formula	space group	case	functional	¹⁷O A_iso [MHz]	axial component of the ¹⁷O hyperfine tensor, (A∥ − A_iso)/2 [MHz]	CQ(¹⁷O) [MHz]	N↑ − N↓ in the atom's Voronoi cell [electrons]
α-quartz GeO2	P3121	Al on Ge's site next to Y on Ge's site, charge -1, spin 1/2, about C1 symmetry, nucleus: O with 1 Ge at 1.71 Å and 1 Al at 1.72 Å, 2.62 Å from the atom with the most spin	PBEsol on HSE06 geometries	-5.92	-20.6	-4.80	0.130